First-principles data

Ni(NH3)2I2 (diamminenickel(II) iodide) (No. 8) by r2SCAN+rVV10 -> crystallographic density D_x 3.57 g cm⁻³, cohesive energy E_c 3.27 eV per atom
GeV4S8 (No. 216) by a test of r2SCAN's magnetic order (no splitting calculated) -> mean AM spin splitting at the HSE06 level 0.000 eV
ScKRb2F6 (No. 146) by hybrid DFT (HSE06) -> calculated band gap 8.53 eV
K3H9B2 (No. 164) by hybrid DFT (HSE06) -> calculated band gap 4.89 eV
Ca2NI (No. 194) by r2SCAN+rVV10 -> crystallographic density D_x 4.09 g cm⁻³, signed distance to the hull of all other phases (positive above) -108 meV atom⁻¹, cohesive energy E_c 4.10 eV per atom
In3Ag4Sm (No. 229) by DFT (r2SCAN) (remark: 4f moments left out) -> magnetic moment 0.00 μB/atom
NiFe2P (No. 82) by DFT (PBE) -> crystallographic density D_x 7.57 g cm⁻³, cohesive energy E_c 4.91 eV per atom, total density of states (TDOS) at E_F 0.72 per eV per atom
Cs2LuAuBr6 (Fm-3m) by G0W0@r2SCAN (with r2SCAN's spin-orbit coupling added) -> calculated direct bandgap E_g,dir (G0W0 with SOC) 3.72 eV, calculated energy difference between the lowest direct and fundamental quasiparticle gaps (G₀W₀ including spin–orbit coupling) 0.47 eV
Li2Al2SeSCl4 (P2/c) by r2SCAN+rVV10 -> crystallographic density D_x 2.32 g cm⁻³, signed distance to the hull of all other phases (positive above) 15 meV atom⁻¹, cohesive energy E_c 3.89 eV per atom
TaFeCl8 (No. 63) by r2SCAN+U+rVV10 -> largest atomic magnetic moment 3.85 μB, magnetization 0.00 T, energy advantage of parallel spin alignment over the best alternative arrangement -7 meV per magnetic atom
Fe2CdSe4 (No. 82) by DFT (r2SCAN) -> average volume per atom 25.7 A^3/atom
Mo2TlF7 (No. 225) by hybrid DFT (HSE06) -> calculated smallest valence-to-conduction band separation at the same k-point 2.96 eV, crystallographic density D_x 6.26 g cm⁻³